Calculated properties

formula, case, method, remark, result
Sn5 cluster on Ru(0001), "putative global minimum, unreacted with the surface", DFT-PBEsol, the same calculation in r2SCAN+rVV10 missed its lab check; the program warned about an electronic state, binding energy per atom against free atoms (positive if bound) 4.97 eV
"a 6-atom Mo cluster on Si(111), with one CH3 on each top Si atom", "lowest form found, unreacted with the surface", HSE06+D3(BJ)//r²SCAN+rVV10, the same calculation in r2SCAN+rVV10 missed its lab check; rests on an intact structure that is metastable against reacting with the surface, binding energy per atom against free atoms (positive if bound) 2.59 eV; energy to split into adsorbed clusters of 4 and 2 atoms 4.69 eV